When CrGeOS (space group P1) is calculated with r²SCAN, the electrons per atom (filled shells, O 2p) is 5.0, the band centre from the valence band top (filled shells, O 2p) is -4.88 eV, the electrons per atom (filled shells, S 3p) is 4.5 and the band centre from the valence band top (filled shells, S 3p) is -3.87 eV. When Rb4UPu3S8 (space group R-3m) is calculated with r²SCAN+rVV10, the electrons per atom (filled shells, Pu 5f) is 5.3, the band centre from the valence band top (filled shells, Pu 5f) is -1.05 eV, the electrons per atom (filled shells, S 3p) is 4.7 and the band centre from the valence band top (filled shells, S 3p) is -3.43 eV. We ran r²SCAN on tetragonal Ca$_5$Si$_2$Sb (space group I4/mcm, #140) and found that its electrons per atom (filled shells, Si 3p) is 4.1, its band centre from the valence band top (filled shells, Si 3p) is -1.92 eV, its electrons per atom (filled shells, Sb 5s) is 1.8, its band centre from the valence band top (filled shells, Sb 5s) is -9.46 eV, its electrons per atom (filled shells, Sb 5p) is 4.9 and its band centre from the valence band top (filled shells, Sb 5p) is -2.61 eV. When Co2RhPt9 (space group P4/mmm) is calculated with r²SCAN, the electrons per atom (filled shells, Co 3d) is 7.5, the band centre from the Fermi level (filled shells, Co 3d) is -2.84 eV, the electrons per atom (filled shells, Rh 4d) is 8.2, the band centre from the Fermi level (filled shells, Rh 4d) is -2.75 eV, the electrons per atom (filled shells, Pt 5d) is 8.9 and the band centre from the Fermi level (filled shells, Pt 5d) is -3.62 eV. We ran r²SCAN on CeGa6 (space group P4/nbm) and found that its electrons per atom (filled shells, Ce 5d) is 2.3, its band centre from the Fermi level (filled shells, Ce 5d) is -2.55 eV, its electrons per atom (filled shells, Ce 4f) is 1.2, its band centre from the Fermi level (filled shells, Ce 4f) is -0.47 eV, its electrons per atom (filled shells, Ga 4s) is 1.0 and its band centre from the Fermi level (filled shells, Ga 4s) is -6.73 eV. We ran r²SCAN on trigonal CaLaCo (space group P$\bar{3}$m1, #164) and found that its electrons per atom (filled shells, La 5d) is 2.4, its band centre from the Fermi level (filled shells, La 5d) is -1.66 eV, its electrons per atom (filled shells, La 4f) is 0.1, its band centre from the Fermi level (filled shells, La 4f) is -1.61 eV, its electrons per atom (filled shells, Co 3d) is 7.8 and its band centre from the Fermi level (filled shells, Co 3d) is -2.53 eV. When monoclinic Cr(O$_2$)F$_2$ (space group C2/m, #12) is calculated with r²SCAN+rVV10, the electrons per atom (filled shells, Cr 3d) is 3.9, the band centre from the valence band top (filled shells, Cr 3d) is -2.43 eV, the electrons per atom (filled shells, O 2p) is 4.1, the band centre from the valence band top (filled shells, O 2p) is -4.71 eV, the electrons per atom (filled shells, F 2p) is 5.6 and the band centre from the valence band top (filled shells, F 2p) is -4.89 eV. When Ag2U3S8 (space group C2/m) is calculated with r²SCAN+rVV10, the electrons per atom (filled shells, Ag 4d) is 9.8, the band centre from the valence band top (filled shells, Ag 4d) is -3.54 eV, the electrons per atom (filled shells, U 6d) is 2.5, the electrons per atom (filled shells, U 5f) is 2.8, the band centre from the valence band top (filled shells, U 5f) is -1.29 eV and the electrons per atom (filled shells, S 3p) is 4.4.